Computed values

Formula  Space group  Theory  Result
TaIr7  Fm-3m  r²SCAN  crystal density 21.81 g cm⁻³; E_hull (compound itself excluded from the hull) 44 meV/atom; atomization energy per atom 7.56 eV atom⁻¹; DOS at the Fermi level 0.75 per eV per atom
Gd2UO4Se  R-3m  r²SCAN  crystal density 8.83 g cm⁻³; E_hull (compound itself excluded from the hull) 5 meV/atom; atomization energy per atom 6.88 eV atom⁻¹